{"formula": "Ru2ThSi2", "sg": "#139", "xc": "DFT-r2SCAN", "density [g/cm³]": 9.44, "cohesive energy [eV/atom]": 6.57, "states at Fermi level [per eV per atom]": 0.45}
{"formula": "perovskite MnGeO3", "xc": "DFT-r2SCAN", "density [g/cm³]": 6.05, "energy above competing phases [meV/atom]": 76, "cohesive energy [eV/atom]": 4.94, "experiment": "MnGeO3 (orthopyroxene, Pbca): density = 4.777 g/cm³ (calculated from lattice constants, X-ray diffraction)"}
{"formula": "AlInO2", "sg": "#166", "xc": "DFT-r2SCAN", "density [g/cm³]": 6.16, "energy above competing phases [meV/atom]": 66, "cohesive energy [eV/atom]": 5.31, "states at Fermi level [per eV per atom]": 0.00}
{"formula": "HgCd2Se2S", "sg": "Cmc21", "xc": "r2SCAN+rVV10", "density [g/cm³]": 6.21, "energy above competing phases [meV/atom]": 29, "cohesive energy [eV/atom]": 2.54}
{"formula": "InPd2Ba", "sg": "#59", "xc": "DFT-r2SCAN", "density [g/cm³]": 7.45, "energy above competing phases [meV/atom]": -15, "cohesive energy [eV/atom]": 3.86, "states at Fermi level [per eV per atom]": 0.34}
{"formula": "AlCsS2", "sg": "#140", "xc": "DFT-r2SCAN", "density [g/cm³]": 3.33, "energy above competing phases [meV/atom]": 146, "cohesive energy [eV/atom]": 3.96}
{"formula": "Sr3N2", "sg": "#164", "xc": "DFT-r2SCAN", "density [g/cm³]": 3.85, "energy above competing phases [meV/atom]": 88, "cohesive energy [eV/atom]": 3.59, "states at Fermi level [per eV per atom]": 0.32}
{"formula": "GaBe2CuSe4", "sg": "#82", "xc": "DFT-r2SCAN", "density [g/cm³]": 5.02, "energy above competing phases [meV/atom]": 18, "cohesive energy [eV/atom]": 3.79}
{"formula": "In3GaP4", "sg": "P-43m", "xc": "r2SCAN+rVV10", "density [g/cm³]": 4.64, "energy above competing phases [meV/atom]": 18, "cohesive energy [eV/atom]": 3.52}
{"formula": "Mn3Se2S4", "sg": "#156", "xc": "DFT-HSE06", "density [g/cm³]": 3.65, "energy above competing phases [meV/atom]": 258}
{"formula": "NdTiGe", "sg": "P4/nmm", "xc": "DFT-PBEsol", "density [g/cm³]": 6.77, "energy above competing phases [meV/atom]": 7, "states at Fermi level [per eV per atom]": 1.21}
{"formula": "orthorhombic GaFeO3", "xc": "DFT-r2SCAN", "density [g/cm³]": 5.55, "energy above competing phases [meV/atom]": 17, "cohesive energy [eV/atom]": 5.08, "experiment": "density = 5.53 g/cm³ (orthorhombic, single crystal, X-ray density, Ga(2-x)Fe(x)O3 with x near 1, X-ray diffraction)"}
{"formula": "PdHfH", "sg": "#63", "xc": "DFT-r2SCAN", "density [g/cm³]": 12.49, "energy above competing phases [meV/atom]": 146, "cohesive energy [eV/atom]": 4.80, "states at Fermi level [per eV per atom]": 0.43}
{"formula": "Sn6Mn6Y", "sg": "#191", "xc": "DFT-r2SCAN", "density [g/cm³]": 7.35, "energy above competing phases [meV/atom]": 4, "cohesive energy [eV/atom]": 3.50, "states at Fermi level [per eV per atom]": 0.63}
{"formula": "Mn7GeN2", "sg": "P4/mmm", "xc": "DFT-r2SCAN", "density [g/cm³]": 6.37, "energy above competing phases [meV/atom]": 20, "cohesive energy [eV/atom]": 3.94, "states at Fermi level [per eV per atom]": 0.50}
{"formula": "tetragonal PdO", "xc": "DFT-r2SCAN", "density [g/cm³]": 8.13, "energy above competing phases [meV/atom]": -128, "cohesive energy [eV/atom]": 4.06, "states at Fermi level [per eV per atom]": 0.19, "experiment": "density = 8.3 g/cm³, cohesive energy = 741 kJ/mol (heats of formation)"}
{"formula": "Mn3Al4Si2", "sg": "C2", "xc": "DFT-r2SCAN", "density [g/cm³]": 4.69, "energy above competing phases [meV/atom]": 95, "cohesive energy [eV/atom]": 3.92, "states at Fermi level [per eV per atom]": 0.42}
{"formula": "chalcopyrite MgSiAs2", "sg": "I-42d", "xc": "DFT-r2SCAN", "density [g/cm³]": 3.59, "energy above competing phases [meV/atom]": -21, "cohesive energy [eV/atom]": 3.45}
{"formula": "B1 BaO", "xc": "DFT-r2SCAN", "density [g/cm³]": 5.98, "energy above competing phases [meV/atom]": -511, "cohesive energy [eV/atom]": 5.20, "experiment": "density = 5.992 g/cm³, cohesive energy = 984 kJ/mol (heats of formation)"}
{"formula": "Nb2GeC MAX phase", "xc": "DFT-r2SCAN", "density [g/cm³]": 7.82, "energy above competing phases [meV/atom]": -5, "cohesive energy [eV/atom]": 6.69, "states at Fermi level [per eV per atom]": 0.33, "experiment": "density = 7.7 g/cm³ (theoretical density from lattice parameters)"}
{"formula": "Fe4Ta4Si7", "sg": "#139", "xc": "DFT-r2SCAN", "density [g/cm³]": 9.69, "energy above competing phases [meV/atom]": -8, "cohesive energy [eV/atom]": 6.02, "states at Fermi level [per eV per atom]": 0.45}
{"formula": "Al2Ca5Sb6", "sg": "#55", "xc": "r2SCAN+rVV10", "density [g/cm³]": 4.35, "energy above competing phases [meV/atom]": -20, "cohesive energy [eV/atom]": 3.66, "experiment": "density = 4.26 g/cm³ (Ca5Ga2As6 type, single crystal, directly measured density, not X-ray)"}
{"formula": "Li2CN2", "sg": "#139", "xc": "r2SCAN+rVV10", "density [g/cm³]": 1.56, "energy above competing phases [meV/atom]": -354, "cohesive energy [eV/atom]": 4.89, "experiment": "density = 1.51 g/cm³ (tetragonal)"}
{"formula": "BiNaO2", "sg": "#15", "xc": "DFT-r2SCAN", "density [g/cm³]": 7.06, "energy above competing phases [meV/atom]": -19, "cohesive energy [eV/atom]": 3.74}